DFT results

Compound, Space group, Functional, Remark, Energy of mixing from ZnO2 and ZnSe2 in the Fm-3m structure [meV/atom]
Zn4Se5O3, P-43m, WC, doubtful: it includes the strain energy of another functional's geometry, 133.5